Formula & Case & Functional & Remark & Result \\
\hline
an O vacancy in a stack of monoclinic HfO2(001) between TaN(001) electrodes & 4.4 Å from the electrode's outer plane at interface 1, in the monoclinic HfO2, at a site bonded to 3 Hf, 7.5×10¹³ per cm² & HSE06 & one site in one model & number of Bader electrons that the electrode gains from the defect -0.01; shortest distance across the vacancy, Hf-Hf 3.42 Å \\
Si replacing Al in amorphous Al$_{2}$O$_{3}$ between ruthenium (0001) electrodes & d = 2.4 Å from the electrode's outermost plane, interface 1, 3 O + 2 Ru coordination, 10.5×10¹³ cm^-2 & PBEsol & one site in one model & number of Bader electrons that the electrode gains from the defect -0.17; Bader charge of the Si atom 2.08 e \\
Ti replacing Hf in the TiN(001)/m-HfO$_{2}$(010)/TiN(001) MIM stack & 7-fold O-coordinated site in m-HfO$_{2}$, 3.3 Å from the electrode's outermost plane at interface 1, 9.4×10¹³ cm⁻² & HSE06 & one site in one model; includes another atom's leaving its site & number of Bader electrons that the electrode gains from the defect -0.08; Bader charge of the Ti atom 2.38 e \\
Cl_O in orthorhombic Hf$_{0.5}$Zr$_{0.5}$O$_{2}$ between TiN(111) electrodes with 5.6 extra O per nm² & d = 1.6 Å from the electrode's outermost plane, interface 2, 3 Ti + 1 Zr coordination, 6.3×10¹³ cm^-2 & PBEsol & one site in one model & number of Bader electrons that the electrode gains from the defect 0.45; Bader charge of the Cl atom -0.79 e \\
interstitial O in a stack of amorphous SiO$_{2}$ between W(110) electrodes with 1.8 more O per nm² & 1.2 angstrom from the electrode's outer atomic plane at interface no. 1, 8.8×10¹³ per square centimetre & PBEsol & one site in one model & number of Bader electrons that the electrode gains from the defect -1.03; Bader charge of the O atom -1.11 e \\
an O vacancy in a stack of amorphous HfO2 between W(110) electrodes with 6.2 more O per nm² & 1.5 Å from the electrode's outer plane at interface 1, at a site bonded to 1 Hf + 2 W, 8.8×10¹³ per cm² & PBEsol & one site in one model & number of Bader electrons that the electrode gains from the defect 0.88 \\
N replacing O in the TiN(001)/m-ZrO$_{2}$(010)/TiN(001) MIM stack & 3.4 Å from the electrode's outer plane at interface 1, in the monoclinic ZrO2, at a site bonded to 1 Ti + 2 Zr, 9.2×10¹³ per cm² & r²SCAN & one site in one model; the defect moves or rebonds away from this site & number of Bader electrons that the electrode gains from the defect -0.33; length of the N atom's shortest bond, to Zr 2 Å; Bader charge of the N atom -1.67 e \\